Task: estimate the PBEsol result for Cs2BaPbCl6 (No. 123) (remark: doubtful: it includes the strain energy of another functional's geometry).
Answer: formation energy -1.91 eV atom⁻¹